First-principles data

A surface Mo atom (bonded to 10 Mo, and to 3 C of the adsorbate; level with the adsorbate-free surface's top heavy atom) beside intact adsorbed aniline on clean Mo(110) surface (adsorbed at an areal density of 0.89/nm²) was studied in r²SCAN+rVV10, where its minimum Mo–Mo bond length equals 2.70 Å, its longest Mo-Mo bond distance equals 3.17 Å, its distance from Mo to the nearest C atom of the adsorbate equals 2.20 Å and its max. Mo-C bond length (substrate-adsorbate) equals 2.54 Å.